Calculations on TcO3 (Pm-3m) with r²SCAN yield a magnetization M of 0.0 μ_B/atom.